Calculations on Cl₆KSrV [P3̄1c, no. 163] with r²SCAN+U+rVV10 shifted to the HSE06 gap yield a static index of refraction (electronic only) of 1.68, a high-frequency dielectric constant of 2.83, a n(589 nm) of 1.71, a long-wavelength Δn of 0.021, a double refraction for 589 nm light of 0.021 and an Abbe number of 29.

Calculations on CsRhPbH6 [P3m1] with r²SCAN shifted to the HSE06 gap yield a static index of refraction (electronic only) of 2.18, a high-frequency dielectric constant of 4.74, a n(589 nm) of 2.31, a long-wavelength Δn of 0.279, a double refraction for 589 nm light of 0.367 and an Abbe number of 10.

Calculations on CuLaSrTe₃ [Cmcm, no. 63] with r²SCAN+rVV10 shifted to the HSE06 gap yield a static index of refraction (electronic only) of 2.81, a high-frequency dielectric constant of 7.91, a n(589 nm) of 3.28, a long-wavelength Δn of 0.071, a double refraction for 589 nm light of 0.059 and a lowest photon energy with direct absorption coefficient α_dir ≥ 1 μm⁻¹ of 1.95 eV.

Calculations on O₂SbTl [C2/c, no. 15] with r²SCAN+rVV10 shifted to the HSE06 gap yield a static index of refraction (electronic only) of 2.30, a high-frequency dielectric constant of 5.31, a n(589 nm) of 2.44, a long-wavelength Δn of 0.158, a double refraction for 589 nm light of 0.200 and a lowest photon energy with direct absorption coefficient α_dir ≥ 1 μm⁻¹ of 3.29 eV.

With r²SCAN shifted to the HSE06 gap, we obtain for BiVO4 [Cmcm] a static index of refraction (electronic only) of 2.18, a high-frequency dielectric constant of 4.74, a n(589 nm) of 2.27, a long-wavelength Δn of 0.078, a double refraction for 589 nm light of 0.084 and an Abbe number of 16. Experiment gives BiVO4 (phase not stated) a refractive index of 2.45 (single crystal, at 670 nm, mean refractive index).

With r²SCAN+rVV10 shifted to the HSE06 gap, we obtain for C₄H₄Br₄O₄Pb₃ [Pbcn, no. 60] a static index of refraction (electronic only) of 2.11, a high-frequency dielectric constant of 4.45, a n(589 nm) of 2.19, a long-wavelength Δn of 0.012, a double refraction for 589 nm light of 0.021 and an Abbe number of 18.

Calculations on CrLa₂MgO₆ [P1̄, no. 2] with r²SCAN+U shifted to the HSE06 gap yield a static index of refraction (electronic only) of 2.17, a high-frequency dielectric constant of 4.70, a n(589 nm) of 2.24, a long-wavelength Δn of 0.140, a double refraction for 589 nm light of 0.188 and a lowest photon energy with direct absorption coefficient α_dir ≥ 1 μm⁻¹ of 3.16 eV.

With r²SCAN+rVV10 shifted to the HSE06 gap, we obtain for Br₈NpSrTl₂ [P2/m, no. 10] a static index of refraction (electronic only) of 1.94, a high-frequency dielectric constant of 3.78, a n(589 nm) of 2.18, a long-wavelength Δn of 0.118, a double refraction for 589 nm light of 0.361 and a lowest photon energy with direct absorption coefficient α_dir ≥ 1 μm⁻¹ of 2.13 eV.

With r²SCAN shifted to the HSE06 gap, we obtain for TlAgV2O6 [C2/c] a static index of refraction (electronic only) of 2.16, a high-frequency dielectric constant of 4.67, a n(589 nm) of 2.26, a long-wavelength Δn of 0.226, a double refraction for 589 nm light of 0.279 and an Abbe number of 15.

Calculations on K₂MgMo₂O₈·2H₂O [P1̄, no. 2] with r²SCAN shifted to the HSE06 gap yield a static index of refraction (electronic only) of 1.76, a high-frequency dielectric constant of 3.11, a n(589 nm) of 1.80, a long-wavelength Δn of 0.043, a double refraction for 589 nm light of 0.045 and an Abbe number of 35.

Calculations on NaMn2VF8 [Cmmm] with r²SCAN+U shifted to the HSE06 gap yield a static index of refraction (electronic only) of 1.50, a high-frequency dielectric constant of 2.25, a n(589 nm) of 1.52, a long-wavelength Δn of 0.074, a double refraction for 589 nm light of 0.092 and an Abbe number of 35.

Calculations on C₂LiO₆Sc [R3̄, no. 148] with r²SCAN shifted to the HSE06 gap yield a static index of refraction (electronic only) of 1.72, a high-frequency dielectric constant of 2.96, a n(589 nm) of 1.74, a long-wavelength Δn of 0.199, a double refraction for 589 nm light of 0.209 and an Abbe number of 53.

With r²SCAN shifted to the HSE06 gap, we obtain for IrMgO₆Pr₂ [P2₁/c, no. 14] a static index of refraction (electronic only) of 2.50, a high-frequency dielectric constant of 6.24, a n(589 nm) of 0.77, a long-wavelength Δn of 0.231, a double refraction for 589 nm light of 0.775 and a lowest photon energy with direct absorption coefficient α_dir ≥ 1 μm⁻¹ of 1.42 eV.

With r²SCAN+rVV10 shifted to the HSE06 gap, we obtain for CeDy₃Rb₄S₈ [R3̄m, no. 166] a static index of refraction (electronic only) of 2.00, a high-frequency dielectric constant of 4.00, a n(589 nm) of 2.05, a long-wavelength Δn of 0.075, a double refraction for 589 nm light of 0.086 and an Abbe number of 26.

With r²SCAN+U shifted to the HSE06 gap, we obtain for FeMg₃₀MnO₃₂ [P4/mmm, no. 123] a static index of refraction (electronic only) of 1.74, a high-frequency dielectric constant of 3.02, a n(589 nm) of 1.76, a long-wavelength Δn of 0.010, a double refraction for 589 nm light of 0.012 and an Abbe number of 52.

With r²SCAN+rVV10 shifted to the HSE06 gap, we obtain for PtSeS [P3m1] a static index of refraction (electronic only) of 4.17, a high-frequency dielectric constant of 17.4, a n(589 nm) of 5.34, a long-wavelength Δn of 0.515, a double refraction for 589 nm light of 2.429 and a lowest photon energy with direct absorption coefficient α_dir ≥ 1 μm⁻¹ of 1.17 eV.